IrFe6Ru2 in Immm, orthorhombic was studied in HSE06 (remark: doubtful: it includes the strain energy of another functional's geometry), where its formation energy referenced to the I4/mmm phases of IrRu8 and IrFe8 equals 12.92 meV/atom.